{"compound": "Tl2OsBr2Cl4", "space_group": "C2/m", "system": "189Os Mössbauer spectrum", "method": "r2SCAN+rVV10", "Os quadrupole interaction eQV_zz [mm/s]": 20.46, "zz component of the Os electric-field-gradient tensor in its principal axis system [×10²¹ V/m²]": 28.7, "ηQ(Os)": 0.25}
{"compound": "Pt₂Sc₂Ca", "space_group": "I4/mmm", "method": "r2SCAN", "zz component of the Pt electric-field-gradient tensor in its principal axis system [×10²¹ V/m²]": -27.4, "ηQ(Pt)": 0.00}